Calculated properties

r²SCAN run on ScOsBe2B2 in Cmmm, #65 finished: ρ_calc = 7.33 g cm⁻³, formation energy ΔE_cp relative to the most competing phases = 253 meV per atom, energy of cohesion = 5.71 eV atom⁻¹, N(E_F) = 0.31 per eV per atom
r²SCAN run on cubic antiperovskite Ca3PN finished: ρ_calc = 2.64 g cm⁻³, formation energy ΔE_cp relative to the most competing phases = 28 meV per atom, energy of cohesion = 4.10 eV atom⁻¹
r²SCAN run on LiMnCrF6 in R3 finished: ρ_calc = 3.53 g cm⁻³, energy of cohesion = 4.52 eV atom⁻¹; vs measured: LiMnCrF6 (trigonal, P321): density = 3.64 g/cm³ (pycnometry)
r2SCAN+rVV10 run on Mg2In2Se5 in P-3m1, #164 finished: ρ_calc = 4.86 g cm⁻³, formation energy ΔE_cp relative to the most competing phases = 8 meV per atom, energy of cohesion = 3.51 eV atom⁻¹
r²SCAN run on Li2GeTeO6 in R3, #146 finished: ρ_calc = 5.50 g cm⁻³, energy of cohesion = 4.32 eV atom⁻¹
rev-vdW-DF2 run on InOCl in Pmmn, #59 finished: ρ_calc = 4.64 g cm⁻³, formation energy ΔE_cp relative to the most competing phases = -5 meV per atom; vs measured: density = 4.64 g/cm³
r2SCAN+rVV10 run on ZnTlAs in P63/mmc finished: ρ_calc = 7.76 g cm⁻³, formation energy ΔE_cp relative to the most competing phases = 11 meV per atom, energy of cohesion = 2.50 eV atom⁻¹, N(E_F) = 0.09 per eV per atom
r²SCAN run on RaBa2ScS4Cl in I4/mcm, #140 finished: ρ_calc = 4.51 g cm⁻³, energy of cohesion = 4.96 eV atom⁻¹